Computed values

r²SCAN ΔSCF on r²SCAN+rVV10 geometries gives a surface Hf atom (bonded to 6 O, and to F of the adsorbate; 0.9 Å below the adsorbate-free surface's top heavy atom; one of 2 alike) beside reacted F2 (split into 2 × F (on Hf)) on hydroxylated monoclinic HfO2(001), with 7.6 bridging OH per nm² (coverage 0.95 per nm²) (remark: its lab check passed, but had no case like this; other products may be lower; less sure for a transition metal in a compound) an E_B(Hf 4f7/2) − E_B(substrate Hf 4f7/2) of -0.13 eV, an initial-state contribution to the Hf 4f7/2 core-level shift relative to the substrate peak of -0.48 eV and a Hf 4f7/2 final-state shift vs. the substrate line of 0.35 eV.